Within DFT-r2SCAN, Ta2CuAu (space group Pmm2) is found to have a mean Ta Bader volume of 16.0 Å3, a mean Cu Bader volume of 13.2 Å3 and a mean Au Bader volume of 20.0 Å3.
Within DFT-r2SCAN, As1 Nb2 Zr1 (space group Cmcm, No. 63) is found to have a mean Zr Bader volume of 16.1 Å3, a mean Nb Bader volume of 19.1 Å3 and a mean As Bader volume of 20.2 Å3.
Fe1 Ge4 Pt3 Y2 (space group P-4m2, No. 115) was studied in DFT-r2SCAN, where its mean Y Bader volume equals 15.5 Å3, its mean Fe Bader volume equals 13.5 Å3, its mean Pt Bader volume equals 23.7 Å3 and its mean Ge Bader volume equals 16.4 Å3.
Within DFT-r2SCAN, Sr3Fe2Cu2As4 (space group P2/c) is found to have a mean Sr Bader volume of 18.8 Å3, a mean Fe Bader volume of 15.0 Å3, a mean Cu Bader volume of 17.7 Å3 and a mean As Bader volume of 29.7 Å3.
La2CoCu (space group P21/m) was studied in DFT-r2SCAN, where its mean La Bader volume equals 25.1 Å3, its mean Co Bader volume equals 22.7 Å3 and its mean Cu Bader volume equals 21.9 Å3.
Ca3Gd4O9 (space group R3) was studied in DFT-r2SCAN, where its mean Ca Bader volume equals 13.0 Å3, its mean Gd Bader volume equals 15.1 Å3 and its mean O Bader volume equals 16.8 Å3.
Within r2SCAN+rVV10, ZnC<sub>2</sub>O<sub>4</sub>·4H<sub>2</sub>O (space group P3<sub>1</sub>21, No. 152) is found to have a mean Zn Bader volume of 8.8 Å3, a mean H Bader volume of 2.0 Å3, a mean C Bader volume of 4.9 Å3 and a mean O Bader volume of 17.7 Å3.
Au1 Pt2 Ti1 (space group P4/mmm, No. 123) was studied in DFT-r2SCAN, where its mean Ti Bader volume equals 9.0 Å3, its mean Pt Bader volume equals 18.9 Å3 and its mean Au Bader volume equals 17.1 Å3.
Hf3MnIr2 (space group P4/mmm) was studied in DFT-r2SCAN, where its mean Hf Bader volume equals 12.9 Å3, its mean Mn Bader volume equals 16.9 Å3 and its mean Ir Bader volume equals 22.5 Å3.
Br2 Cl12 Sr7 (space group P-6, No. 174) was studied in r2SCAN+rVV10, where its mean Sr Bader volume equals 18.6 Å3, its mean Br Bader volume equals 41.9 Å3 and its mean Cl Bader volume equals 28.4 Å3.
Within r2SCAN+rVV10, C<sub>2</sub>H<sub>12</sub>CuN<sub>8</sub>O<sub>8</sub> (space group C2/c, No. 15) is found to have a mean Cu Bader volume of 10.4 Å3, a mean C Bader volume of 6.8 Å3, a mean O Bader volume of 15.0 Å3, a mean N Bader volume of 10.6 Å3 and a mean H Bader volume of 3.3 Å3.
Within r2SCAN+rVV10, C<sub>21</sub>H<sub>40</sub>N<sub>8</sub>O<sub>11</sub> (space group P1, No. 1) is found to have a mean C Bader volume of 6.9 Å3, a mean H Bader volume of 4.8 Å3, a mean O Bader volume of 17.9 Å3 and a mean N Bader volume of 14.3 Å3.
K2MnS3 (space group Cmcm) was studied in r2SCAN+rVV10, where its mean K Bader volume equals 21.3 Å3, its mean Mn Bader volume equals 10.3 Å3 and its mean S Bader volume equals 31.7 Å3.
La2Pt3AuAl4 (space group P-4m2) was studied in DFT-r2SCAN, where its mean La Bader volume equals 21.4 Å3, its mean Pt Bader volume equals 32.5 Å3, its mean Au Bader volume equals 26.9 Å3 and its mean Al Bader volume equals 7.8 Å3.
chalcopyrite In<sub>0.5</sub>Ga<sub>0.5</sub>P was studied in DFT-r2SCAN, where its mean In Bader volume equals 21.0 Å3, its mean Ga Bader volume equals 15.1 Å3 and its mean P Bader volume equals 27.6 Å3.
Within DFT-r2SCAN, Co2 La6 Mg1 (space group C2/m, No. 12) is found to have a mean La Bader volume of 29.9 Å3, a mean Mg Bader volume of 37.1 Å3 and a mean Co Bader volume of 22.4 Å3.
Within DFT-r2SCAN, Mg1 Pd7 Sb2 (space group I4/mmm, No. 139) is found to have a mean Mg Bader volume of 5.5 Å3, a mean Pd Bader volume of 19.0 Å3 and a mean Sb Bader volume of 18.8 Å3.
Within DFT-r2SCAN, Rb8Au5Br (space group I-4) is found to have a mean Rb Bader volume of 30.7 Å3, a mean Au Bader volume of 52.3 Å3 and a mean Br Bader volume of 47.7 Å3.
Within DFT-r2SCAN, Ce2 N4 Np1 U1 (space group P2/m, No. 10) is found to have a mean Ce Bader volume of 18.9 Å3, a mean U Bader volume of 17.2 Å3, a mean Np Bader volume of 17.8 Å3 and a mean N Bader volume of 13.0 Å3.
Within DFT-r2SCAN, Ir1 Ni2 Rh1 (space group Pmm2, No. 25) is found to have a mean Ni Bader volume of 10.4 Å3, a mean Rh Bader volume of 13.6 Å3 and a mean Ir Bader volume of 15.3 Å3.
Within r2SCAN+rVV10, CsPrS2 (space group P63/mmc) is found to have a mean Cs Bader volume of 36.8 Å3, a mean Pr Bader volume of 20.2 Å3 and a mean S Bader volume of 34.1 Å3.
Ag1 In1 La1 (space group P-6m2, No. 187) was studied in DFT-r2SCAN, where its mean La Bader volume equals 24.3 Å3, its mean Ag Bader volume equals 26.6 Å3 and its mean In Bader volume equals 28.8 Å3.
Within r2SCAN+rVV10, Cl6 Rb1 Tc1 Tl1 (space group P-31c, No. 163) is found to have a mean Rb Bader volume of 29.7 Å3, a mean Tl Bader volume of 33.6 Å3, a mean Tc Bader volume of 12.4 Å3 and a mean Cl Bader volume of 31.3 Å3.
Within DFT-r2SCAN, ordered Ba<sub>0.5</sub>Sr<sub>0.5</sub>Hf<sub>0.5</sub>Zr<sub>0.5</sub>O<sub>3</sub> (space group F-43m, No. 216) is found to have a mean Ba Bader volume of 22.1 Å3, a mean Sr Bader volume of 17.7 Å3, a mean Hf Bader volume of 9.7 Å3, a mean Zr Bader volume of 9.7 Å3 and a mean O Bader volume of 14.2 Å3.
Within r2SCAN+U, Co1 O3 Ra1 (space group P6<sub>3</sub>/mmc, No. 194) is found to have a mean Ra Bader volume of 25.7 Å3, a mean Co Bader volume of 6.6 Å3 and a mean O Bader volume of 12.6 Å3.
Within DFT-r2SCAN, PrCoSb2 (space group P4/nmm) is found to have a mean Pr Bader volume of 21.2 Å3, a mean Co Bader volume of 14.6 Å3 and a mean Sb Bader volume of 30.2 Å3.
WMoNi14 (space group P4/mmm) was studied in DFT-r2SCAN, where its mean W Bader volume equals 13.1 Å3, its mean Mo Bader volume equals 12.5 Å3 and its mean Ni Bader volume equals 10.8 Å3.
Pt3 Sr2 Zn6 (space group P-62m, No. 189) was studied in DFT-r2SCAN, where its mean Sr Bader volume equals 18.0 Å3, its mean Pt Bader volume equals 27.6 Å3 and its mean Zn Bader volume equals 16.2 Å3.
Within DFT-r2SCAN, Ca3 Ir1 N3 (space group Cmcm, No. 63) is found to have a mean Ca Bader volume of 12.6 Å3, a mean Ir Bader volume of 23.8 Å3 and a mean N Bader volume of 15.7 Å3.
Within r2SCAN+rVV10, Br4 I2 Os1 Rb2 (space group Fmmm, No. 69) is found to have a mean Rb Bader volume of 28.7 Å3, a mean Os Bader volume of 16.2 Å3, a mean I Bader volume of 43.5 Å3 and a mean Br Bader volume of 35.9 Å3.
Within r2SCAN+rVV10, Pb2 Te6 Tl3 U1 (space group C2/m, No. 12) is found to have a mean Tl Bader volume of 32.1 Å3, a mean Pb Bader volume of 27.7 Å3, a mean U Bader volume of 22.5 Å3 and a mean Te Bader volume of 41.5 Å3.
Within DFT-r2SCAN, Co1 Fe1 (space group P4mm, No. 99) is found to have a mean Fe Bader volume of 11.1 Å3 and a mean Co Bader volume of 11.7 Å3.